Simulation summary

GGA-PBEsol predicts that cobalt(II) pyrophosphate (Co2P2O7) (space group P2_1/c, No. 14) has a calculated band gap of 0.25 eV. PBE0@PBE gives WIn6O12 (space group R-3, No. 148) (+1.8% shear strain between [1-100] and [0001]) a calculated band gap of 4.31 eV. PBEsol+SOC gives Co3SmB2 (space group P6/mmm, No. 191) (-2.4% uniaxial strain along [0001]) a calculated band gap of 0.00 eV. LAK predicts that NbMo3CN3 (space group P3m1) has a calculated band gap of 0.00 eV.